First-principles data

compound  space group  system  experiment  theory  remark  result
PbGeP2  #122  -  -  HSE06  -  computed band gap 0.29 eV
ZrTiV3Ni  R3m  -  -  HSE03  -  volume per atom 14.8 A^3/atom
Ca2PbO3  #164  -  -  SevenNet-0+D3(BJ) (machine-learned potential)  -  lowest Γ-point phonon frequency excluding acoustic modes (imaginary reported as negative) 10.49 cm⁻¹
RhAu3Cu4  I4/mmm  -  -  PBEsol  -  bulk elastic modulus 184 GPa
SrCoAlO6  P-31c  -  -  r²SCAN  -  computed band gap 0.00 eV
K3AsP2  C2/c  +1.6% uniaxial strain along [100]  -  HSE06  -  computed smallest direct gap 1.339 eV
Ti2V3Mo  #166  -  -  HSE06  -  heat of formation 0.01 eV atom⁻¹
TiSe  #62  +1.6% strain applied along the [001] axis  -  HSE06  -  D(E) averaged from about 0.2 eV below to about 0.2 eV above E_F 0.263 states/eV per atom
tetradymite-type Sb2SeTe2  -  (11-20) plane strained biaxially by -3%  -  rev-vdW-DF2  -  total energy per atom referenced to zero strain 14.17 meV atom⁻¹; avg. in-plane stress (+ = tension) -2.631 GPa
Ag4Cl2IBr  #82  -  -  r²SCAN+rVV10  -  directionally averaged hole effective mass (harmonic mean) 0.731 m_e
Cu2SnSb  #187  -  -  PBEsol  doubtful  mean Fermi speed 8.506 10⁵ m/s
C14H22CuN4  #2  at a pressure of 1 GPa  -  r²SCAN+D3(BJ)  doubtful  directionally averaged hole effective mass (harmonic mean) 6.136 m_e
InGeBi  Cm  -  -  PBEsol  without LO-TO splitting  ω_max(Γ) 156 cm⁻¹
TiMoPtSi3  #38  -  -  PBEsol  -  heat of formation -0.48 eV atom⁻¹
TlNO2  #152  (0001) plane strained biaxially by +2.4%  -  HSE06  -  effective mass of electrons 1.21 m_e
TiPdPt6  C2/m  -  -  PET-OMAD-S (machine-learned potential)  -  Voigt–Reuss–Hill shear modulus 83.98 GPa; polycrystalline Young's modulus (Hill) 226.2 GPa; isotropic Poisson ratio (VRH) 0.347; aggregate compressional wave velocity V_P 4.397 km s⁻¹; polycrystalline transverse sound velocity 2.129 km s⁻¹; Debye temperature Θ_D from the average sound velocity 289.9 K
LiMnSbO  #51  -  -  r²SCAN  -  heat of formation -1.24 eV atom⁻¹
MgSc2SiO6  #148  -  -  HSE06  -  C33 275.4 GPa; C44 85.54 GPa; isotropic Poisson ratio (VRH) 0.238; aggregate compressional wave velocity V_P 8.532 km s⁻¹; polycrystalline transverse sound velocity 5.000 km s⁻¹; Debye temperature Θ_D from the average sound velocity 769.6 K
CoPd3  #129  -  CoPd3 (phase not stated): ordered moment 1.92 μB (for Co, neutron diffraction)  optB88-vdW  -  D(E) averaged from about 0.2 eV below to about 0.2 eV above E_F 1.429 states/eV per atom; spin polarisation near the Fermi level -26.50 %; highest spin moment of any atom 1.797 μB
Pb2Sn2HgS5  #8  (001) plane strained biaxially by +1.5%  -  HSE06  -  computed smallest direct gap 1.102 eV; total energy per atom referenced to zero strain 1.855 meV atom⁻¹; avg. in-plane stress (+ = tension) 0.768 GPa
MnAl  P4/mmm  -0.75% uniaxial strain along [001]  -  LDA  -  volume per atom 12.2 A^3/atom
Fe3GeN  #63  -  -  PBEsol  -  ρ 8.260 g/cm3; average nearest-neighbor distance 1.986 Å; unit-cell edge length a 2.761 Å; b-axis lattice constant 9.898 Å; length of lattice vector c 7.479 Å; average distance from the Fe site to its 2 nearest neighbors 1.889 Å
LaAu2GaO4  #12  -  -  PBEsol  doubtful  directionally averaged hole effective mass (harmonic mean) 0.596 m_e
FeSi5  #140  -  -  r²SCAN  -  bulk elastic modulus 148 GPa